DFT results

[RPBE//rev-vdW-DF2] reaction Mo((CH3)3CN)2(N(CH3)2)2* → Mo((CH3)3CN)(N(CH3)2)2* + (CH3)3CN* on Mo(321) precovered with 3.0 N(CH3)2 per nm², cell cross-section 1.67 nm^2 (remark: the program warned about an electronic state; an adsorbed state may be short-lived; the saddle has no imaginary mode on a rigid slab; the reactant is unbound in this method, so this means little): forward activation barrier from the adsorbed reactant = 7.38 eV
[rev-vdW-DF2] surface reaction N2H4(ads) → 2 NH2(ads) on Rh(211) with 1.7 preadsorbed Cp ligands per nm², cell cross-section 1.78 nm^2 (remark: this method missed its lab check on clean surfaces' barriers; the search may have missed a lower arrangement of the layer): forward activation barrier from the adsorbed reactant = 0.33 eV, reverse reaction barrier with respect to separately adsorbed products = 2.58 eV
[rev-vdW-DF2] reaction Ru(C2H5)Cp(CO)2* → Ru(cyclo[CCHCHCHCH])(C2H5)(CO)2* + H* on Ru(10-15) precovered with 11.8 H per nm², cell cross-section 1.69 nm^2 (remark: this method missed its lab check on clean surfaces' barriers; only an estimate, as no saddle converged): forward activation barrier from the adsorbed reactant = 0.60 eV, ETS − E(gas-phase reactant) = -1.45 eV
[r2SCAN+rVV10//rev-vdW-DF2] CH3OH* → CH3O* + H* on Ir(111) at a MeCp precoverage of 1.9 nm⁻², cell cross-section 1.61 nm^2 (remark: the same calculation in rev-vdW-DF2 missed its lab check on clean surfaces' barriers): forward activation barrier from the adsorbed reactant = 0.56 eV, reverse reaction barrier with respect to separately adsorbed products = 0.66 eV